DFT results

Calculations on Zr2SnO6 [C2/m] with PBE0 yield a net magnetization of 0.00 Bohr magnetons per atom.
With r2SCAN+rVV10, we obtain for HfBi4 [P4/mcc] a net magnetization of 0.00 Bohr magnetons per atom.